Simulation summary

According to r2SCAN meta-GGA, an H atom (neighbours Zn at 1.66 Å (which has 3 O), Ga at 1.71 Å (3 O); nearest O at 2.44 and 2.48 Å) at an O vacancy with one H 2.4 Å away (charge -1; as H on metal; the missing O was bonded to 3 In and 1 Ga; the metals nearest to the vacant site are Ga at 1.4 Å, In at 1.9 Å, In at 2.1 Å, In at 2.5 Å and Ga at 3.4 Å) in amorphous InGaZnO4 (remark: such values missed their lab check, which had only other elements; a learned potential made the glass; it may ionize in a larger cell; metals trap two of the electrons, and in HSE06 such forms are almost never as stable as charge +1) has a ²H quadrupole coupling constant C_Q of 0.088 MHz and an EFG asymmetry parameter η of 0.05.
According to r2SCAN meta-GGA, an H atom (of a hydroxyl; nearest O at 0.976 and 2.12 Å; its O has Ga at 1.89 Å (which has 5 O), Zn at 2.00 Å (4 O)) at interstitial H (charge +1; as a hydroxyl; nearest metals Ga at 2.4 Å, Zn at 2.6 Å, Ga at 2.7 Å, Ga at 3.3 Å and In at 3.4 Å) in amorphous In-Ga-Zn-O (In:Ga:Zn = 1:2:1) (remark: such values missed their lab check, which had only other elements; a learned potential made the glass) has a ²H quadrupole coupling constant C_Q of 0.263 MHz and an EFG asymmetry parameter η of 0.04.
At the HSE06 on r²SCAN geometries level, an H atom (of a hydroxyl; nearest O at 1.019 and 1.54 Å; its O has Ga at 1.85 Å (which has 4 O), In at 2.12 Å (6 O)) at interstitial H (charge +1; as a hydroxyl; nearest metals Ga at 2.4 Å, Ga at 2.5 Å, In at 2.5 Å, Ga at 2.7 Å and Ga at 3.3 Å) in indium gallium oxide (amorphous, 1 In per 5 Ga) (remark: such values missed their lab check, which had only other elements; a learned potential made the glass) shows a ²H quadrupole coupling constant C_Q of 0.148 MHz and an EFG asymmetry parameter η of 0.21.
At the HSE06 on r²SCAN geometries level, an H atom (neighbours Ga at 1.61 Å (which has 3 O), Zn at 1.76 Å (3 O); nearest O at 2.78 and 2.82 Å) at an O vacancy holding one H (charge +1; as H on metal; the missing O was bonded to 1 Ga and 3 Zn; nearest metals Ga at 1.8 Å, Zn at 2.1 Å, Zn at 2.6 Å, Zn at 2.8 Å and Ga at 3.2 Å) in gallium zinc oxide (amorphous, 1 Ga per 5 Zn) (remark: such values missed their lab check, which had only other elements; a learned potential made the glass) shows a ²H quadrupole coupling constant C_Q of 0.077 MHz and an EFG asymmetry parameter η of 0.26.
According to HSE06 on r²SCAN geometries, an H atom (neighbours In at 1.80 Å (which has 5 O), In at 2.22 Å (4 O); nearest O at 2.48 and 2.70 Å; H at 2.28 Å) at an O vacancy holding two H (charge 0; as two H on metals; the missing O was bonded to 4 In; nearest metals In at 2.1 Å, In at 2.2 Å, In at 2.3 Å, In at 2.4 Å and Ga at 3.2 Å) in amorphous In-Ga-Zn-O (In:Ga:Zn = 4:1:1) (remark: such values missed their lab check, which had only other elements; a learned potential made the glass) has a ²H quadrupole coupling constant C_Q of 0.055 MHz and an EFG asymmetry parameter η of 0.24.
At the HSE06 on r²SCAN geometries level, an H atom (neighbours In at 1.84 Å (which has 5 O), In at 2.06 Å (5 O); nearest O at 2.44 and 2.75 Å) at interstitial H (charge -1; as H on metal; nearest metals In at 1.8 Å, In at 2.1 Å, In at 2.8 Å, In at 2.9 Å and In at 3.5 Å) in amorphous In-Ga oxide (In:Ga = 3:1) (remark: such values missed their lab check, which had only other elements; a learned potential made the glass; usually not the lowest form at this charge) shows a ²H quadrupole coupling constant C_Q of 0.055 MHz and an EFG asymmetry parameter η of 0.20.
At the HSE06 on r²SCAN geometries level, an H atom (neighbours Ga at 1.54 Å (which has 3 O), Ga at 2.15 Å (5 O); nearest O at 2.35 and 2.38 Å) at interstitial H (charge -1; as H on metal; nearest metals Ga at 1.5 Å, Ga at 2.2 Å, Ga at 2.7 Å, Ga at 2.8 Å and Ga at 2.9 Å) in amorphous form of Ga2O3 (remark: such values missed their lab check, which had only other elements; a learned potential made the glass; usually not the lowest form at this charge) shows a ²H quadrupole coupling constant C_Q of 0.085 MHz and an EFG asymmetry parameter η of 0.12.
At the r2SCAN meta-GGA level, an H atom (of a hydroxyl; nearest O at 0.971 and 2.35 Å; its O has In at 2.17 Å (which has 6 O), In at 2.21 Å (5 O), In at 2.38 Å (6 O)) at interstitial H (charge +1; as a hydroxyl; nearest metals In at 2.7 Å, In at 2.7 Å, In at 2.7 Å, In at 3.2 Å and In at 3.8 Å) in amorphous form of In2O3 (remark: such values missed their lab check, which had only other elements; a learned potential made the glass; the structure isn't a minimum in HSE06) shows a ²H quadrupole coupling constant C_Q of 0.287 MHz and an EFG asymmetry parameter η of 0.03.
According to HSE06 on r²SCAN geometries, an H atom (neighbours Zn at 1.69 Å (which has 4 O), Zn at 1.93 Å (4 O), In at 2.27 Å (5 O); nearest O at 2.54 and 2.60 Å) at interstitial H (charge -1; as H on metal; nearest metals Zn at 1.7 Å, Zn at 1.9 Å, In at 2.3 Å, Zn at 2.5 Å and Zn at 3.1 Å) in amorphous In-Ga-Zn-O (In:Ga:Zn = 5:1:6) (remark: such values missed their lab check, which had only other elements; a learned potential made the glass; usually not the lowest form at this charge; includes a lasting rearrangement of the glass) has a ²H quadrupole coupling constant C_Q of 0.044 MHz and an EFG asymmetry parameter η of 0.41.
At the r2SCAN meta-GGA level, an H atom (neighbours Ga at 1.58 Å (which has 3 O), Zn at 2.12 Å (3 O); nearest O at 2.56 and 2.56 Å) at an O vacancy holding one H (charge +1; as H on metal; the missing O was bonded to 1 Ga and 3 Zn; nearest metals Ga at 1.7 Å, Zn at 2.2 Å, Zn at 2.3 Å, Zn at 2.6 Å and Zn at 3.4 Å) in amorphous Ga-Zn oxide (Ga:Zn = 1:2) (remark: such values missed their lab check, which had only other elements; a learned potential made the glass) shows a ²H quadrupole coupling constant C_Q of 0.070 MHz and an EFG asymmetry parameter η of 0.14.
At the HSE06 on r²SCAN geometries level, an H atom (of a hydroxyl; nearest O at 0.974 and 1.88 Å; its O has In at 2.23 Å (which has 6 O), In at 2.24 Å (6 O), Zn at 2.34 Å (6 O)) at interstitial H (charge +1; as a hydroxyl; nearest metals In at 2.4 Å, Zn at 2.5 Å, Zn at 2.6 Å, In at 2.6 Å and In at 2.6 Å) in amorphous In-Ga-Zn oxide (In:Ga:Zn = 3:1:1) (remark: such values missed their lab check, which had only other elements; a learned potential made the glass) shows a ²H quadrupole coupling constant C_Q of 0.271 MHz and an EFG asymmetry parameter η of 0.03.
At the LAK on r²SCAN geometries level, an H atom (of a hydroxyl; nearest O at 1.013 and 1.57 Å; its O has Ga at 1.83 Å (which has 4 O), Ga at 1.92 Å (5 O)) at interstitial H (charge +1; as a hydroxyl; nearest metals Zn at 2.5 Å, Ga at 2.5 Å, Ga at 2.5 Å, Ga at 2.6 Å and Zn at 2.8 Å) in gallium zinc oxide (amorphous, 1 Ga per 1 Zn) (remark: such values missed their lab check, which had only other elements; a learned potential made the glass; includes a lasting rearrangement of the glass) shows a ²H quadrupole coupling constant C_Q of 0.158 MHz and an EFG asymmetry parameter η of 0.17.
According to LAK on r²SCAN geometries, an H atom (of a hydroxyl; nearest O at 1.008 and 1.56 Å; its O has Ga at 1.92 Å (which has 4 O), Zn at 2.05 Å (3 O), Zn at 2.28 Å (5 O)) at interstitial H (charge -1; as a hydroxyl; nearest metals Ga at 2.3 Å, Zn at 2.4 Å, Ga at 2.5 Å, Ga at 2.5 Å and Zn at 2.7 Å) in gallium zinc oxide (amorphous, 2 Ga per 1 Zn) (remark: such values missed their lab check, which had only other elements; a learned potential made the glass; metals trap two of the electrons; includes a lasting rearrangement of the glass) has a ²H quadrupole coupling constant C_Q of 0.167 MHz and an EFG asymmetry parameter η of 0.13.
According to HSE06 on r²SCAN geometries, an H atom (neighbours Ga at 1.66 Å (which has 4 O), Zn at 1.83 Å (3 O), In at 2.30 Å (5 O); nearest O at 2.43 and 2.46 Å) at an O vacancy holding one H (charge -1; as H on metal; the missing O was bonded to 2 In, 1 Ga and 1 Zn; nearest metals Zn at 1.8 Å, Ga at 2.0 Å, In at 2.2 Å, In at 2.6 Å and In at 3.3 Å) in amorphous In-Ga-Zn-O (In:Ga:Zn = 3:2:1) (remark: such values missed their lab check, which had only other elements; a learned potential made the glass; it may ionize in a larger cell; metals trap two of the electrons, and in HSE06 such forms are almost never as stable as charge +1; includes a lasting rearrangement of the glass) has a ²H quadrupole coupling constant C_Q of 0.069 MHz and an EFG asymmetry parameter η of 0.45.
At the r2SCAN meta-GGA level, an H atom (neighbours In at 1.79 Å (which has 4 O), In at 2.20 Å (5 O); nearest O at 2.77 and 2.83 Å) at an O vacancy holding one H (charge +1; as H on metal; the missing O was bonded to 4 In; nearest metals In at 2.1 Å, In at 2.2 Å, In at 2.4 Å, In at 2.8 Å and Zn at 3.7 Å) in indium zinc oxide (amorphous, 2 In per 1 Zn) (remark: such values missed their lab check, which had only other elements; a learned potential made the glass; the structure isn't a minimum in HSE06) shows a ²H quadrupole coupling constant C_Q of 0.065 MHz and an EFG asymmetry parameter η of 0.09.
At the r2SCAN meta-GGA level, an H atom (neighbours Zn at 1.63 Å (which has 3 O), Zn at 1.73 Å (3 O); nearest O at 2.48 and 2.64 Å) at an O vacancy holding one H (charge +1; as H on metal; the missing O was bonded to 2 In and 2 Zn; nearest metals Zn at 1.9 Å, Zn at 2.0 Å, In at 2.2 Å, In at 2.4 Å and Ga at 3.3 Å) in amorphous In-Ga-Zn oxide (In:Ga:Zn = 5:1:3) (remark: such values missed their lab check, which had only other elements; a learned potential made the glass) shows a ²H quadrupole coupling constant C_Q of 0.062 MHz and an EFG asymmetry parameter η of 0.40.
According to r2SCAN meta-GGA, an H atom (of a hydroxyl; nearest O at 0.989 and 1.80 Å; its O has Ga at 1.92 Å (which has 5 O), Ga at 1.95 Å (4 O)) at interstitial H (charge +1; as a hydroxyl; nearest metals Ga at 2.4 Å, Ga at 2.4 Å, Ga at 2.4 Å, Ga at 2.5 Å and Ga at 2.9 Å) in gallium zinc oxide (amorphous, 5 Ga per 1 Zn) (remark: such values missed their lab check, which had only other elements; a learned potential made the glass) has a ²H quadrupole coupling constant C_Q of 0.217 MHz and an EFG asymmetry parameter η of 0.11.
According to HSE06 on r²SCAN geometries, an H atom (neighbours Ga at 1.66 Å (which has 4 O), In at 2.28 Å (5 O); nearest O at 2.55 and 2.75 Å) at an O vacancy holding one H (charge +1; as H on metal; the missing O was bonded to 2 In and 1 Ga; nearest metals Ga at 1.7 Å, In at 2.2 Å, In at 2.3 Å, In at 3.6 Å and In at 3.7 Å) in indium gallium oxide (amorphous, 1 In per 1 Ga) (remark: such values missed their lab check, which had only other elements; a learned potential made the glass) has a ²H quadrupole coupling constant C_Q of 0.055 MHz and an EFG asymmetry parameter η of 0.16.
At the r2SCAN meta-GGA level, an H atom (neighbours Zn at 1.67 Å (which has 4 O), Zn at 1.79 Å (4 O), Zn at 2.04 Å (4 O); nearest O at 2.36 and 2.39 Å) at an O vacancy with one H 4.2 Å away (charge -1; as H on metal; the missing O was bonded to 1 In and 3 Zn; the metals nearest to the vacant site are Ga at 1.5 Å, In at 1.8 Å, Zn at 2.5 Å, Zn at 2.6 Å and Zn at 3.3 Å) in amorphous In-Ga-Zn-O (In:Ga:Zn = 1:1:4) (remark: such values missed their lab check, which had only other elements; a learned potential made the glass; metals trap two of the electrons, and in HSE06 such forms are almost never as stable as charge +1) shows a ²H quadrupole coupling constant C_Q of 0.052 MHz and an EFG asymmetry parameter η of 0.34.
At the LAK on r²SCAN geometries level, an H atom (neighbours Zn at 1.85 Å (which has 4 O), In at 2.02 Å (5 O), Zn at 2.10 Å (4 O); nearest O at 2.47 and 2.49 Å) at an O vacancy with one H 2.6 Å away (charge -1; as H on metal; the missing O was bonded to 1 In, 1 Ga and 2 Zn; the metals nearest to the vacant site are Ga at 1.6 Å, In at 1.7 Å, Zn at 2.2 Å, Zn at 2.3 Å and Zn at 3.6 Å) in amorphous In-Ga-Zn-O (In:Ga:Zn = 2:1:1) (remark: such values missed their lab check, which had only other elements; a learned potential made the glass; metals trap two of the electrons, and in HSE06 such forms are almost never as stable as charge +1) shows a ²H quadrupole coupling constant C_Q of 0.030 MHz and an EFG asymmetry parameter η of 0.37.
According to HSE06 on r²SCAN geometries, an H atom (neighbours Zn at 1.64 Å (which has 3 O), Ga at 1.83 Å (5 O); nearest O at 2.48 and 2.50 Å) at interstitial H (charge -1; as H on metal; nearest metals Zn at 1.6 Å, Ga at 1.8 Å, Ga at 2.4 Å, Ga at 2.8 Å and Ga at 2.9 Å) in amorphous In-Ga-Zn oxide (In:Ga:Zn = 1:4:1) (remark: such values missed their lab check, which had only other elements; a learned potential made the glass; usually not the lowest form at this charge; includes a lasting rearrangement of the glass) has a ²H quadrupole coupling constant C_Q of 0.049 MHz and an EFG asymmetry parameter η of 0.68.
At the r2SCAN meta-GGA level, an H atom (of a hydroxyl; nearest O at 0.984 and 1.91 Å; its O has In at 2.23 Å (which has 6 O), In at 2.26 Å (5 O), In at 2.28 Å (5 O)) at interstitial H (charge +1; as a hydroxyl; nearest metals In at 2.4 Å, In at 2.6 Å, Zn at 2.8 Å, In at 2.8 Å and In at 2.8 Å) in amorphous In-Zn oxide (In:Zn = 5:1) (remark: such values missed their lab check, which had only other elements; a learned potential made the glass) shows a ²H quadrupole coupling constant C_Q of 0.241 MHz and an EFG asymmetry parameter η of 0.06.
At the HSE06 on r²SCAN geometries level, an H atom (neighbours Zn at 1.63 Å (which has 3 O), In at 1.88 Å (5 O); nearest O at 2.56 and 2.63 Å) at an O vacancy holding one H (charge +1; as H on metal; the missing O was bonded to 3 In and 1 Zn; nearest metals In at 1.8 Å, Zn at 2.0 Å, In at 2.2 Å, Ga at 3.5 Å and Zn at 3.7 Å) in amorphous In-Ga-Zn-O (In:Ga:Zn = 2:1:2) (remark: such values missed their lab check, which had only other elements; a learned potential made the glass; includes a lasting rearrangement of the glass) shows a ²H quadrupole coupling constant C_Q of 0.084 MHz and an EFG asymmetry parameter η of 0.23.
At the HSE06 on r²SCAN geometries level, an H atom (of a hydroxyl; nearest O at 0.973 and 1.96 Å; its O has Ga at 1.90 Å (which has 3 O), Ga at 1.94 Å (5 O)) at interstitial H (charge -1; as a hydroxyl; nearest metals Ga at 2.5 Å, Ga at 2.6 Å, In at 2.8 Å, In at 3.0 Å and In at 3.1 Å) in indium gallium oxide (amorphous, 1 In per 2 Ga) (remark: such values missed their lab check, which had only other elements; a learned potential made the glass; metals trap two of the electrons, and in HSE06 such forms are almost never as stable as charge +1; includes a lasting rearrangement of the glass) shows a ²H quadrupole coupling constant C_Q of 0.265 MHz and an EFG asymmetry parameter η of 0.09.